Calculated properties

According to r2SCAN+rVV10, ZnAuPS4 [I-4] has a V/N of 20 Å³ per atom.
According to HSE06, Ti2PoO6 [C2/c] has a V/N of 12 Å³ per atom.
At the r2SCAN+rVV10 level, the (100) face of Mg2CdAs2 [Fdd2] shows an ionisation energy of 5.1 eV.
At the r²SCAN level, MgHf2TiN4 [R-3m] shows an enthalpy of formation of -1.8 eV/atom.
According to phonons at Γ and the response to a field (r2SCAN), FeSi-type osmium monosilicide (temperature: 600, bands: hse06, carriers: holes, doping: 19) has an AMSET input static dielectric constant ε_0 of 33.0 and an effective polar-mode energy E_po of 50 meV.
In experiments on PbSe (Fm-3m), the cohesive energy is 2.71 eV per atom (heats of formation). In experiments on PbSe (clausthalite, cubic, Fm-3m), the density is 8.1 g/cm³ (single crystal). According to r2SCAN+rVV10, lead monoselenide [I41/amd] has a density ρ of 8.35 g cm⁻³, a ΔE vs. competing phases of 36 meV per atom and a cohesive energy per atom of 3.54 eV/atom.
According to r2SCAN+rVV10, the (100) face of TlPbF3 [Pnma] has an E_surf of 0.2 J/m^2.
According to r²SCAN, LiPd2Be15 [P3m1] has a net spin moment of 0.0 μB per atom.
According to r²SCAN, Co3TiO8 [Immm] has a B_0 of 257 GPa.
At the PBEsol level, the (110) face of Li4Mg4Pt3AuIn4 [P-43m] shows an E_surf of 1.1 J/m^2.
According to r²SCAN, Cu4Ti11S24 [R-3] has an enthalpy of formation of -1.3 eV/atom.
At the r²SCAN level, the (10-12) face of K3GaO3 [P63/m] shows an E_surf of 0.3 J/m^2.
At the perturbation theory (r2SCAN) level, Te7S2 [C2] shows an ε_∞ used in AMSET of 18.5.
At the r²SCAN level, the (10-10) face of manganese tetraboride [P63/mmc] shows a work function of 4.9 eV.
At the r2SCAN+rVV10 level, CaCuP [P63/mmc] shows an enthalpy of formation of -1.0 eV/atom.
At the a learned potential, at 300 K with vibrations, on a structure that the potential relaxed and DFT didn't level, LiErPdSn [F-43m] shows a MLIP atomic volume at 300 K with phonon contributions of 18.45 Å³ per atom.